First-principles data

crystal & symmetry & system & functional & remark & result \\
\hline
(101)-oriented KTlSe$_{2}$ surface & #140 & 13.2 Å thick & PBEsol & - & ionization potential 4.9 eV \\
V$_{10}$Ga$_{6}$C & #162 & Mo on the vanadium site (Mo$_\text{V}$) (site 1 of 3), substitution level 1/20 & HSE06 & - & density of states within about 0.4 eV of the Fermi level 0.469 states/eV per atom \\
Ga$_{2}$Sn$_{2}$Bi & #127 & - & r2SCAN-L & doubtful: it includes the strain energy of another functional's geometry & energy of formation 0.2 eV per atom \\
Sc3VRu4 & P4/mmm & Hf substituting for Sc (14-fold site), 1 in 12 & PBEsol & - & substitution energy -0.5 eV \\